Computed values

According to rev-vdW-DF2, BH adsorbed on Ru(10-11) has a q_ads (Bader) of -0.14 e, a work-function difference between the surface with and without the adsorbate, one adsorbate per 0.93 nm² of 0.07 eV and a maximum harmonic vibrational wavenumber of the adsorbate of 2393 cm-1. According to r2SCAN+rVV10, NH3 adsorbed on the fluorinated m-HfO2(-111) surface with a surface F density of 18.3 nm⁻² (coverage 0.76 per nm², intact) (remark: the surface is metastable, as it has a lower form; a bond of the surface opens) has an adsorbate net charge from Bader analysis of 0.14 e and a vacuum level shift upon adsorption of -0.51 eV. According to r2SCAN+rVV10, trimethyl(pyrrolidino)silane adsorbed on amorphous Al2O3 with 7.2 OH per nm² (coverage 0.90 per nm², intact) (remark: one small patch, and a learned potential made the glass; the surface is metastable, as it has a lower form; a bond of the surface opens) has an adsorbate net charge from Bader analysis of 0.03 e and a vacuum level shift upon adsorption of -0.99 eV. At the rev-vdW-DF2 level, chain-C6 adsorbed on Rh(111) (chain-C6: a chain of bare carbon atoms) shows a q_ads (Bader) of -0.96 e, a work-function difference between the surface with and without the adsorbate, one adsorbate per 1.01 nm² of -0.26 eV and a maximum harmonic vibrational wavenumber of the adsorbate of 1841 cm-1. At the rev-vdW-DF2 level, Al(C2H5)I on Al-terminated θ-CuAl2(001) shows a q_ads (Bader) of 0.08 e, a work-function difference between the surface with and without the adsorbate, one adsorbate per 1.46 nm² of 0.16 eV and a maximum harmonic vibrational wavenumber of the adsorbate of 2973 cm-1. At the r2SCAN+rVV10 level, Ti(NMe2)4 adsorbed on bare monoclinic ZrO2(-111) (coverage 0.75 per nm², intact) shows an adsorbate net charge from Bader analysis of 0.07 e and a vacuum level shift upon adsorption of -0.72 eV. According to rev-vdW-DF2, RuO3(OH) on Al-terminated RuAl(100) has a q_ads (Bader) of -3.20 e, a work-function difference between the surface with and without the adsorbate, one adsorbate per 1.07 nm² of 1.33 eV and a maximum harmonic vibrational wavenumber of the adsorbate of 3666 cm-1. At the r2SCAN+rVV10 level, GaMe3 adsorbed on 4H-SiC(0001), with one H on each top Si atom (coverage 1.02 per nm², intact) shows an adsorbate net charge from Bader analysis of -0.02 e and a vacuum level shift upon adsorption of 0.08 eV. At the rev-vdW-DF2 level, CHCHCH adsorbed on N/Ti-terminated TiN(100) shows a q_ads (Bader) of -1.01 e, a work-function difference between the surface with and without the adsorbate, one adsorbate per 1.07 nm² of 0.68 eV and a maximum harmonic vibrational wavenumber of the adsorbate of 2946 cm-1. At the rev-vdW-DF2 level, MoCl4 on Mo(110) with 7.1 preadsorbed CH3 per nm² (1.12 nm² cell) shows a q_ads (Bader) of -1.26 e, a work function shift upon adsorption of 1.26 eV and a maximum harmonic vibrational wavenumber of the adsorbate of 319 cm-1. At the r2SCAN+rVV10 level, CoCp(CO)2 adsorbed on bare rutile SnO2(110) (coverage 0.78 per nm², intact) shows an adsorbate net charge from Bader analysis of 0.49 e and a vacuum level shift upon adsorption of -0.99 eV. At the rev-vdW-DF2 level, CH2 on I/Ir(111) at an I precoverage of 5.8 atoms/nm² (1.03 nm² cell) (remark: an adsorbed state may be short-lived) shows a q_ads (Bader) of -0.22 e, a work function shift upon adsorption of 0.19 eV and a maximum harmonic vibrational wavenumber of the adsorbate of 3028 cm-1. At the r2SCAN+rVV10 level, Si(OEt)4 adsorbed on α-cristobalite SiO2(101) with 2.4 OSiMe3 and 2.4 OH per nm² (coverage 0.61 per nm², intact) (remark: one of several forms of this termination) shows an adsorbate net charge from Bader analysis of 0.01 e and a vacuum level shift upon adsorption of -0.34 eV. According to rev-vdW-DF2, CCCCC on Al-terminated gamma-TiAl(110) has a q_ads (Bader) of -5.89 e, a work-function difference between the surface with and without the adsorbate, one adsorbate per 1.37 nm² of -0.02 eV and a maximum harmonic vibrational wavenumber of the adsorbate of 1204 cm-1. According to r2SCAN+rVV10, Hf(OEt)4 adsorbed on Si(100)-(2×1), with one OH and one H on each dimer, and every OH on the same side of the row (coverage 0.42 per nm², intact) (remark: partly dissociated, with a bond stretched by over 18%; a bond of the surface opens) has an adsorbate net charge from Bader analysis of -0.11 e and a vacuum level shift upon adsorption of -0.13 eV. According to r2SCAN+rVV10, NH2 adsorbed on bare NiSi(010), in the setting Pnma, whose b is the shortest axis (coverage 0.89 per nm², intact) (remark: the thin slab distorts; the surface is metastable, as it has a lower form) has an adsorbate net charge from Bader analysis of -0.77 e, a Δφ upon adsorption of -0.33 eV and an absolute value of the Hirshfeld magnetic moment on the adsorbate of 0.00 μB.